At the DFT-PBEsol level, LaSn2BiO6 in R-3 (uniaxially strained by +1.5% along [11-20]) shows a mean electron mass of 0.97 m_e. According to DFT (LDA), C18H4I4N4S4 in P-1 (at 2 GPa) (remark: doubtful) has a mean electron mass of 1.20 m_e. At the DFT-PBEsol level, Sr6As3P in Cm shows a mean electron mass of 0.43 m_e. According to DFT-HSE06, CaSiH6 in R-3 has a mean electron mass of 0.39 m_e.